Simulation summary

* monoclinic Nb2W5 in C2/m: DFT (r2SCAN) average DOS within approximately ±0.2 eV of the Fermi level 0.405 states/eV per atom
* PbCdSSe in P4/mmm: AM05 average DOS within approximately ±0.2 eV of the Fermi level 0.151 states/eV per atom, average Fermi velocity 6.653 10⁵ m/s
* rhombohedral GeSi2C2 in R3m: DFT-PBEsol average DOS within approximately ±0.2 eV of the Fermi level 0.131 states/eV per atom
* T′-La2CuO4 in I4/mmm: r²SCAN+D4 (remark: doubtful) average DOS within approximately ±0.2 eV of the Fermi level 0.105 states/eV per atom
* PtNi5Si3 in Amm2: DFT (r2SCAN) (remark: doubtful: it relaxed to a cell whose proportions differ from the given one's by over 8%) average DOS within approximately ±0.2 eV of the Fermi level 0.229 states/eV per atom
* cubic NiAl in P213: PW91 average DOS within approximately ±0.2 eV of the Fermi level 0.305 states/eV per atom
* hexagonal NbSnS4 in P-6m2: DFT (r2SCAN) average DOS within approximately ±0.2 eV of the Fermi level 0.552 states/eV per atom
* AlB2-type TiB2 in P6/mmm: DFT-PBE average DOS within approximately ±0.2 eV of the Fermi level 0.132 states/eV per atom, c-axis unscreened plasma energy 3.364 eV, orientation-averaged ρλ product 23.31 10⁻¹⁶ Ω m², in-plane ρλ product 21.28 10⁻¹⁶ Ω m², bulk resistivity × MFP, c direction 28.81 10⁻¹⁶ Ω m²
* L12 ScAl3 in Pm-3m: revPBE average DOS within approximately ±0.2 eV of the Fermi level 0.325 states/eV per atom, average Fermi velocity 7.240 10⁵ m/s
* PtCoGeSi in Pmc21, -4.5% uniaxial strain along [100], other dimensions held: AM05 average DOS within approximately ±0.2 eV of the Fermi level 0.287 states/eV per atom
* tetragonal Ba2HfReO6 in P4/mmm, applied [110]–[001] shear of +3.38%: DFT (LDA) average DOS within approximately ±0.2 eV of the Fermi level 0.238 states/eV per atom, energy relative to the unstrained structure 4.164 meV atom⁻¹, τ 2.970 GPa
* hexagonal MoTiSi2 in P-6m2: WC average DOS within approximately ±0.2 eV of the Fermi level 0.469 states/eV per atom, average Fermi velocity 3.956 10⁵ m/s